{"formula": "diamond-cubic germanium", "sg": "Fd3̄m", "case": "C–Bi defect pair (C_Ge–Bi_Ge), at the measured lattice, charge +1, atom: Ge with 1 C at 2.08 Å and 3 Ge at 2.48 to 2.50 Å, 2.1 Å from the defect", "xc": "r2SCAN ΔSCF", "remark": "such values missed their lab check; one k-point can split like atoms by about 0.3 eV", "core-level Ge 2p binding-energy shift (relative to the perfect crystal) [eV]": 0.54, "initial-state part of the Ge 2p shift (relative to the perfect crystal) [eV]": 0.47, "final-state (screening) part of the Ge 2p shift (relative to the perfect crystal) [eV]": 0.07}
{"formula": "pseudomorphic Si0.5Ge0.5 on Si(001)", "case": "Ge atom (bonded to 2 Ge at 2.45 to 2.46 Å and 1 Si at 2.52 Å; 2.1 Å from the defect's centre; 6.3 Å into the Si0.5Ge0.5 from the interface) at a Ge vacancy (charge 0; 7.8 Å into the Si0.5Ge0.5 from the interface) in a stack", "xc": "r2SCAN ΔSCF on HSE06 geometries", "remark": "atoms' shifts narrowly missed their lab check; one small model of the interface", "core-level Ge 2p binding-energy shift (relative to the same atom without the defect) [eV]": -0.18}
{"formula": "model 2 of the GeO₂/Ge(001) interface", "case": "Ge atom (bonded to 1 F at 1.73 Å, 2 O at 1.75 Å and 1 Ge at 2.43 Å; bonded to the added F; 0.9 Å into the amorphous GeO2 from the interface) at a Ge dangling bond (backed by two O and one Ge) with added F (charge 0; 1.7 Å into the amorphous GeO2 from the interface) in a stack", "xc": "PBEsol ΔSCF on HSE06 geometries", "remark": "atoms' shifts narrowly missed their lab check; one small model of the interface; includes this model's interface dipole", "core-level Ge 2p binding-energy shift (relative to the mean line inside the Ge without the defect) [eV]": 1.08, "initial-state part of the Ge 2p shift (relative to the mean line inside the Ge without the defect) [eV]": -0.11, "final-state (screening) part of the Ge 2p shift (relative to the mean line inside the Ge without the defect) [eV]": 1.19}